DFT results

| compound | case | functional | remark | result |
|---|---|---|---|---|
| elementary step CC(CF3)O* + * → CF3CO* + C* on Rh(111) | - | r²SCAN+rVV10//rev-vdW-DF2 | not checked against measurements; the slab's lower magnetic state isn't used | reaction energy (each species adsorbed separately) -0.23 eV |
| titanium in place of an tantalum atom in amorphous Ta4N | arithmetic mean over sites | PBEsol on r²SCAN geometries | not checked against measurements; a learned potential made the glass; some hops end in hardly any well; sites were chosen for an easy hop of the host's atom | barrier to hop into a neighbouring Ta vacancy 0.63 eV; activation energy of the vacancy hop relative to Ta's own (barrier difference less binding) -0.20 eV |
| amorphous InGaZnO4 | O atom (bonded to 1 In, 1 Ga and 2 Zn; 2.61 Å from the defect) at an O vacancy holding one H (charge -1; as H on metal; the missing O was bonded to 1 In, 2 Ga and 1 Zn; nearest metals Ga at 2.0 Å, Zn at 2.0 Å, Ga at 2.2 Å, In at 2.4 Å and Zn at 3.3 Å) | r2SCAN | not checked against measurements; a learned potential made the glass; it may ionize in a larger cell; metals trap two of the electrons, and in HSE06 such forms are almost never as stable as charge +1; without the cell's charged background, about 0.2 eV higher per unit of positive charge; with the core hole its sign may differ | initial-state O 1s binding-energy shift (relative to its element's mean in the defect-free film) 0.23 eV; initial-state O 1s binding-energy shift (relative to the same atom without the defect) 0.28 eV |
| gas-phase ion-pair formation e⁻ + MoO2(NMe2) → MoO2⁻ + NMe2⁺ + e⁻ | - | PBE0-D3(BJ)//ωB97X-D3(BJ) | not checked against measurements; a ground state's spin is unsure; the ion is taken intact, though it has a lower isomer | thermochemical threshold energy at 0 K 10.42 eV |